Simulation summary

## gas-phase reaction HfCpCl3 + SiH(NH2)3 → HfHCpCl2 + SiCl(NH2)3, second reactant: a molecular model of a hydride on nitride; surface modeled: silicon nitride
transition-state theory with Eckart tunneling on ωB97M-V//ωB97X-D3(BJ) results
remark: not checked against measurements; another of the model's groups binds in the highest saddle, which may lie too low
base-10 logarithm of the limiting high-pressure rate constant k$_∞$ in cm³ molecule⁻¹ s⁻¹ at 100 °C: -19.8
base-10 logarithm of the limiting high-pressure rate constant k$_∞$ in cm³ molecule⁻¹ s⁻¹ at 200 °C: -18.7
base-10 logarithm of the limiting high-pressure rate constant k$_∞$ in cm³ molecule⁻¹ s⁻¹ at 300 °C: -18.4
base-10 logarithm of the limiting high-pressure rate constant k$_∞$ in cm³ molecule⁻¹ s⁻¹ at 400 °C: -18.2

## the gas-phase ligand exchange Ru(C2H5)Cp(CO)2 + AlCl3 → Ru(C2H5)Cl(CO)2 + AlCpCl2
transition-state theory with Eckart tunneling on r²SCAN-D4//ωB97X-D3(BJ) results
remark: not checked against measurements; in ωB97M-V at 300 °C it's limited by the products' separation, so only an upper bound
base-10 logarithm of the limiting high-pressure rate constant k$_∞$ in cm³ molecule⁻¹ s⁻¹ at 100 °C: -27.5
base-10 logarithm of the limiting high-pressure rate constant k$_∞$ in cm³ molecule⁻¹ s⁻¹ at 200 °C: -23.3
base-10 logarithm of the limiting high-pressure rate constant k$_∞$ in cm³ molecule⁻¹ s⁻¹ at 300 °C: -20.6
base-10 logarithm of the limiting high-pressure rate constant k$_∞$ in cm³ molecule⁻¹ s⁻¹ at 400 °C: -18.8

## MoCl$_4$ + H$_2$ → MoH$_2$Cl$_4$ (gas phase, oxidative addition)
transition-state theory with Eckart tunneling on CCSD(T)//ωB97X-D3(BJ) results
remark: the same calculation in ωB97M-V missed its lab check on rates; part of the path wasn't followed, so the barrier may be higher; needs a change of spin, so may be far slower; may be far slower at low pressure; its basis overbinds saddles with such heavy atoms, so the barrier is probably too low
decadic logarithm of the infinite-pressure rate coefficient in cm³ s⁻¹ molecule⁻¹ for the singlet route at 100 °C: -38.8
decadic logarithm of the infinite-pressure rate coefficient in cm³ s⁻¹ molecule⁻¹ for the singlet route at 200 °C: -33.1
decadic logarithm of the infinite-pressure rate coefficient in cm³ s⁻¹ molecule⁻¹ for the singlet route at 300 °C: -29.4
decadic logarithm of the infinite-pressure rate coefficient in cm³ s⁻¹ molecule⁻¹ for the singlet route at 400 °C: -26.8

## the gas-phase ligand exchange MoO2(acac)2 + Si2H6 → MoH(O)2(acac) + CH3C(O)CHC(CH3)OSiH2SiH3, acac: acetylacetonate
transition-state theory with Eckart tunneling on r²SCAN-D4//ωB97X-D3(BJ) results
remark: not checked against measurements; part of the path wasn't followed, so the barrier may be higher
base-10 logarithm of the limiting high-pressure rate constant k$_∞$ in cm³ molecule⁻¹ s⁻¹ at 100 °C: -34.2
base-10 logarithm of the limiting high-pressure rate constant k$_∞$ in cm³ molecule⁻¹ s⁻¹ at 200 °C: -30.2
base-10 logarithm of the limiting high-pressure rate constant k$_∞$ in cm³ molecule⁻¹ s⁻¹ at 300 °C: -27.5
base-10 logarithm of the limiting high-pressure rate constant k$_∞$ in cm³ molecule⁻¹ s⁻¹ at 400 °C: -25.6